DFT results

Within r2SCAN, Al1 Ge1 O6 Ta1 (P4₂nm) is found to have an energy of formation of -2.7 eV/atom.
Within r2SCAN, Bi1 K2 Nb1 O6 (Fm3̄m) is found to have an energy of formation of -2.0 eV/atom.
Within r²SCAN+rVV10, a (010)-oriented surface of Au2 Cu1 Ta1 Te4 (I222) is found to have a surface energy of 0.2 J/m2.
Within r²SCAN+rVV10, Mg1 Pb3 S4 (R3̄m) is found to have a bulk modulus of 65 GPa.
Mg3Hf4NbN8 (P-4m2) was studied in r2SCAN, where its bulk modulus equals 233 GPa.
A (202̄1)-oriented surface of Hf1 Se1 (P6̄m2) was studied in r2SCAN, where its surface energy equals 1.6 J/m2.
Mg2 O10 Ti3 Zn2 (C2/c) was studied in HSE06, where its theoretical least direct gap equals 4.56 eV, its density equals 4.31 g/cm³ and its energy above competing phases equals 31 meV/atom.
Mo3 O14 P4 (P1) was studied in r²SCAN+U, where its shear modulus equals 42 GPa and its Young's modulus equals 103 GPa.
Ba1 S3 Sb6 Sc6 Sr2 Zr6 (Pmmn) was studied in r2SCAN, where its shear modulus equals 39 GPa and its Young's modulus equals 98 GPa.
Within HSE06+D3, Al1 Lu1 Te3 (C2/m) is found to have a theoretical least direct gap of 1.40 eV, a theoretical band gap with spin-orbit coupling of 1.14 eV, a density of 6.20 g/cm³ and an energy above competing phases of 66 meV/atom.
Within r2SCAN, a (001)-oriented surface of Mo2 Si6 V1 (Immm) is found to have a surface energy of 2.4 J/m2.
The (20-23) surface of CuRhO2 (P63/mmc) was studied in r²SCAN+U, where its surface energy equals 1.5 J/m2.
Experiment gives Ir2 Si1 (Pnma) a density of 17.066 g/cm³ (X-ray). Ir2 Si1 (P2/m) was studied in r2SCAN, where its density equals 16.91 g/cm³, its energy above competing phases equals 198 meV/atom, its cohesive energy equals 6.67 eV/atom and its states at Fermi level equals 0.47 per eV per atom.
Cd1 Ga4 (I4/m) was studied in r²SCAN+rVV10, where its volume equals 18 Å³/atom.
Si1 Ti2 (I4/mcm) was studied in PBEsol, where its shear modulus equals 106 GPa and its Young's modulus equals 257 GPa.
Within HSE06, F2 H12 Mg7 (P2₁/c) is found to have a theoretical band gap of 5.5 eV.
Within r²SCAN+rVV10, Cs1 Te4 (P2₁/c) is found to have a net moment of 0.0 μB/atom.
Cs1 Pt5 Sn1 Te2 (Cmmm) was studied in PBEsol, where its volume equals 23 Å³/atom.
The (310) surface of Gd2O2(SO4) (C2/c) (against: SiC) was studied in band alignment (HSE06, as a correction to r²SCAN), where its barrier for electrons from cubic SiC by HSE06 equals 3.40 eV, its barrier for holes from cubic SiC by HSE06 equals 1.32 eV and its limiting barrier from cubic SiC by HSE06 at the most stable face equals 1.32 eV.
As measured, Ba1 O1 (rocksalt, Fm-3m) has a band gap of 4.0 eV. Ba1 O1 (Cmcm) was studied in HSE06+D3, where its theoretical band gap equals 3.8 eV.
Within r²SCAN+rVV10, F12 H6 Pb1 Zn1 (R3̄) is found to have a density of 3.56 g/cm³, an energy above competing phases of 41 meV/atom and a cohesive energy of 3.34 eV/atom.
A (010)-oriented surface of Fe7 Mn2 Si3 (P1̄) was studied in RPBE, where its adsorption energy of O by RPBE equals -0.86 eV, its adsorption energy of NH2 by RPBE equals -0.71 eV and its adsorption energy of O less that of NH2 by RPBE equals -0.15 eV.
A (100)-oriented surface of Al1 Be1 Ga1 Ge1 N4 (Pc) was studied in r2SCAN, where its surface energy equals 2.1 J/m2.
Al3 C3 Nd1 (P6₃/mmc) was studied in r²SCANh, where its energy of formation equals -0.3 eV/atom.
Within r2SCAN, a (001)-oriented surface of Co3 Fe2 Pd5 (P4/mmm) is found to have a surface energy of 1.7 J/m2.
Within r2SCAN, Ti3NbAl2 (P-3m1) is found to have a volume of 17 Å³/atom.
ScMg2Rh2 (I4/mmm) was studied in r2SCAN, where its bulk modulus equals 90 GPa.
As measured, Al1 As1 (zincblende, F-43m) has a bulk modulus of 77 GPa. Within r²SCAN+rVV10, Al1 As1 (P4₂/mnm) is found to have a bulk modulus of 69 GPa.
Within r²SCAN+rVV10, Ge1 Ta4 Te4 (Pbam) is found to have a bulk modulus of 31 GPa.
Within r²SCAN+rVV10, a (102)-oriented surface of Al2 Si1 Te1 (I4̄2d) is found to have a surface energy of 0.9 J/m2.
Within r2SCAN, Au1 Pd1 Ta2 W4 (Pmma) is found to have a shear modulus of 111 GPa and a Young's modulus of 293 GPa.
Within r²SCAN+U, a (110)-oriented surface of Ca4 Na5 O17 V4 (I4̄) (on: anion) is found to have an adsorption energy of H on an anion of -1.56 eV.